Re4CrSi3 (I4/mcm) by PBEsol => mean atomic volume 13 Å3/atom
hexagonal GeMnSc(10-10) surface (P-62m), 16.9 Å slab by r2SCAN (remark: doubtful) => workfunction 3.2 eV
Cu2BiInSe4 (I-42m), Sb substituting for Bi, 1 in 4 by HSE06 => calculated largest gap near EF 0.910 eV, calculated energy separation between the highest filled and lowest empty states 0.910 eV
tetragonal ordered In0.25Ga0.5Al0.25P (I-4), Sn_Al, 1/5 substitution by HSE06 => calculated largest gap near EF 2.156 eV, calculated energy separation between the highest filled and lowest empty states 0.000 eV
VSn3S8 (R-3m), neutral S-on-Sn antisite, 24-atom cell by HSE12s => M_tot per cell 2 μB, maximum local spin moment 1.834 μB
monoclinic CaO6Sr5 (C2/m), P_O (site 2 of 2), 1/24 substitution by r2SCAN (remark: doubtful: two programs disagree under PBEsol) => maximum local spin moment 0.573 μB
YScN2 (I41/amd) by HSE06 => CBM effective mass 0.24 m₀
CuB2C8N8, sheet by optPBE-vdW => maximum local spin moment 0.684 μB
1T-TaS2 (P-3m1), Cr substituting for Ta, 25% Cr by optB88-vdW => DOS near EF (about ±0.4 eV) 0.362 states/eV per atom, spin polarization near the Fermi level -12.46 %, M_tot per cell 2.462 μB, maximum local spin moment 2.615 μB
Zr4Co7Ge3Si3 (R3m), neutral Zr vacancy (13-fold site), 34-atom cell by r2SCAN (remark: doubtful: the average over energy may be far from the value at the Fermi level itself, and can even change the other way) => DOS near EF (about ±0.4 eV) 0.471 states/eV per atom
tetragonal Al5Cu(101) surface (P4/mmm), 13.6 Å slab by PBEsol+D3 => calculated Eg 0.0 eV
hexagonal IrMg3Pt2Y3 (P-62m) by MACE-MPA-0 (machine-learned potential) => mean atomic volume 21 Å3/atom
K2Na2HgAs2 (R-3m), (11-20) surface, 10.6 Å film by HSE06 => calculated lowest direct band-gap energy E_dir 1.190 eV
orthorhombic Cu3PtZn4 (Pmma), Al_Zn (site 2 of 2), 1/16 substitution by AM05 => DOS near EF (about ±0.4 eV) 0.290 states/eV per atom
orthorhombic GeS (Pnma), Sb substituting for Ge, 1 in 16 by r2SCAN+rVV10 => unit-cell edge length a 10.81 Å, b-axis lattice constant 3.610 Å, cell parameter along the c axis 4.332 Å, ⟨d⟩ from the doped site to its 3 NNs 2.606 Å, ΔV/V (per-atom volumes) -0.280 %
monoclinic ordered GeS0.25Te0.75 (Cm), I_Te (site 1 of 4), 1/12 substitution by PBEsol => substitution energy 0.4 eV